Ir on Si's site at the perfect 60° dislocation in Si (Fd-3m) (Burgers vector 1/2⟨110⟩, line along ⟨110⟩, glide plane (111), core structure: glide set, with a 5/7 ring and its core atoms paired along the line, one defect per 15.4 Å of line) was studied in r2SCAN, where its nearest-neighbor distance of Ir in bulk, q = +1 equals 2.32 Å and its Lowdin charge of Ir, bulk defect in charge state +1 equals 0.17 e.

Within r2SCAN, interstitial Ir in amorphous Ta2O5 (charge state +1, averaged over the lowest-energy site in each cell) (remark: this method missed its lab check; a learned potential made the glass) is found to have a nearest-neighbour distance from Ir of 1.98 Å.